Simulation summary

formula & symmetry & method & result \\
\hline
Sr$_{2}$CuO$_{2}$I & R$\bar{3}$m & r2SCAN meta-GGA & field gradient Vzz (I) 15.2 ×10²¹ V/m²; field gradient's asymmetry (I) 0.00; quadrupole coupling size (I) 252 MHz; highest NQR line (I) 75.7 MHz \\
K$_{3}$ReO$_{4}$ & I$\bar{4}$2m & r2SCAN meta-GGA & field gradient Vzz (Re) 70.5 ×10²¹ V/m²; field gradient's asymmetry (Re) 0.00; quadrupole coupling size (Re) 3307 MHz; highest NQR line (Re) 992 MHz; field gradient Vzz (O) 6.90 ×10²¹ V/m²; field gradient's asymmetry (O) 0.02 \\